DFT results

At the scalar-relativistic r2SCAN level, the beryllium–rubidium neutral-atom pair in isolation (different orbitals for different spins, lowest state found) shows an excess of α over β electrons at an interatomic distance of 2.4 Å of 1, an excess of α over β electrons at an interatomic distance of 2.6 Å of 1, an excess of α over β electrons at an interatomic distance of 2.8 Å of 1 and an excess of α over β electrons at an interatomic distance of 3 Å of 1.
At the r2SCAN ΔSCF on r2SCAN+rVV10 geometries level, an F atom (bonded to Hf) of intact adsorbed HfF4 on (0001)-oriented 4H-SiC with a single OH attached to every outermost silicon atom (areal coverage of 1.02 per square nanometer) (remark: not checked against measurements; an idealized termination) shows a ΔE_B(F 1s) relative to Hf-bonded F in HfF4 gas of -3.89 eV, a F 1s BE shift, initial-state part (reference: F bonded to Hf in gas-phase HfF4) of -2.60 eV and a final-state effect on the F 1s core-electron binding energy shift from F bonded to Hf in gaseous HfF4 of -1.29 eV.